Crystal	System	Functional	Remark	E_ads (negative for stable adsorption) [eV]
EtSH adsorbed on amorphous SiO2 with 4.1 Si-CH3 per nm²	molecular adsorption, coverage 0.69 nm⁻²	r2SCAN+rVV10 in VASP	not checked against measurements; one small patch, and a learned potential made the glass	-0.52